1. CuIrMg4 (P4/mmm, No. 123), (101) slab, 9.1 Å thick layer: HSE03 E_vac − EF 3.1 eV
2. GaSc3 (P6_3/mmc, No. 194), (10-10) slab, 10.7 Å thick layer: r2SCAN E_vac − EF 3.2 eV
3. rhombohedral nickel subselenide, (10-10) slab, 10.3 Å thick layer: r2SCAN E_vac − EF 5.0 eV
4. Ir2CoPt (R3m), (11-20) surface, 8.1 Å film: vdW-DF2 E_vac − EF 4.7 eV
5. Ni4SrP2, (001) slab, film thickness ~9 Å, plane indexed on the ordered lattice: PBEsol E_vac − EF 3.7 eV
6. Y2Fe3Si (P63/mmc), (10-10) surface, 8.8 Å film: PBEsol E_vac − EF 3.0 eV
7. NbTiZrN3 (I4mm, No. 107), (110) slab, 6.6 Å thick layer: r2SCAN E_vac − EF 2.4 eV
8. Ga2Ni4Y2Sr (C2/m, No. 12), (001) slab, 7.8 Å thick layer: HSE06 E_vac − EF 3.0 eV
9. PdTeI2, S_I center (2-fold site) in a sheet, S doping level: 25%: TASK (remark: doubtful) E_vac − EF 6.2 eV
10. Ca2Sr5 (C2/c, No. 15), (001) slab, 10.6 Å thick layer: v2-sregTM E_vac − EF 2.6 eV
11. Ir4Mn (I4/m, No. 87), (001) slab, 3.8 Å thick layer: BLYP (remark: not the ground state) E_vac − EF 4.5 eV
12. Sr3AgIn (Cmcm), (001) surface, 5.6 Å film: PBEsol E_vac − EF 2.8 eV
13. AlInScY (F-43m, No. 216), (110) slab, 5.0 Å thick layer: rev-vdW-DF2 E_vac − EF 3.6 eV
14. CuHfGeSi (P4/nmm, No. 129), (100) slab, 11.1 Å thick layer: r2SCAN E_vac − EF 4.5 eV
15. Ga, (010) film, about 12 Å thick: HSE06 E_vac − EF 4.4 eV
16. Pt3TeS2Se3, As_Se center (site 3 of 3) in a sheet, site fraction 1/9: WC (remark: doubtful) E_vac − EF 5.1 eV
17. InV2 (I4/mmm, No. 139), (100) slab, 6.3 Å thick layer: LDA E_vac − EF 3.9 eV
18. InAuSb (F-43m, No. 216), (110) slab, 9.4 Å thick layer: HSE06 E_vac − EF 4.3 eV
19. CoPd4Al5 (P4/mmm), (101) surface, 11.6 Å film: HSE12s (remark: doubtful) E_vac − EF 4.4 eV
20. Al4Ni2PtIr (I4mm, No. 107), (100) slab, 6.1 Å thick layer: PBEsol E_vac − EF 4.9 eV
21. W4Ta5 (I4/mmm, No. 139), (110) slab, 6.8 Å thick layer: r2SCAN E_vac − EF 4.9 eV
22. NbRhNi2 (Pmmn), (100) surface, 8.5 Å film: r2SCAN E_vac − EF 5.0 eV
23. NiMnSe2 (P-3m1, No. 164), (10-10) slab, 6.3 Å thick layer: r2SCAN+rVV10 E_vac − EF 5.4 eV
24. Co2PtTe6 (P-31m), (11-20) surface, 6.7 Å film: PBEsol E_vac − EF 4.9 eV